DFT results

Calculations on the ligand transfer F* + SiCl4 → Cl* + SiFCl3, which hands Cl to a top Hf atom (originally bonded to 6 F; already with 1 Cl in place of as many F) on HfF4 surface with (100) orientation (periodic surface cell, 1.52 nm² in area) with r2SCAN+rVV10 yield an atomic charge of the reacting Hf atom at the transition state from Bader analysis of 2.80 e, an atomic charge of the reacting F atom at the transition state from Bader analysis of -0.83 e, an atomic charge of the reacting Si atom at the transition state from Bader analysis of 3.02 e and an atomic charge of the reacting Cl atom at the transition state from Bader analysis of -0.68 e.